Computed values

Pb2SnCl6 in R-3m, #166 by r²SCAN (remark: doubtful: it includes the strain energy of another functional's geometry) -> formation energy -1.2 eV/atom
KAl2F7 in Cmmm, #65 by GGA-PBEsol -> formation energy -3.3 eV/atom
Mg3CdO4 in P-6m2, #187 by HSE -> formation energy -2.3 eV/atom
Rb2NaTeH in P4/mmm by HSE -> formation energy -0.7 eV/atom
Rb3NbSe3Te in R3m, #160 by vdW-DF3-opt2 -> formation energy -1.0 eV/atom
Cd2OS in I-42d by GGA-PBEsol -> formation energy -0.8 eV/atom
Hf2SnSSe5 in Cm, #8 by GGA-PBEsol (remark: doubtful: it includes the strain energy of another functional's geometry) -> formation energy -1.0 eV/atom
BaLuPd2P2 in P-3m1, #164 by DFT-LDA -> formation energy -1.1 eV/atom
ScBiSe in I4/mmm, #139 by DFT-LDA (remark: doubtful: it includes the strain energy of another functional's geometry) -> formation energy -0.9 eV/atom
ZrNb3C4 in I4/mmm, #139 by HSE -> formation energy -0.8 eV/atom
MgZn2WN4 in I-42m, #121 by DFT-LDA (remark: doubtful: it includes the strain energy of another functional's geometry) -> formation energy -0.7 eV/atom
LaInF6 in Fm-3m, #225 by r2SCAN+D4 -> formation energy -3.6 eV/atom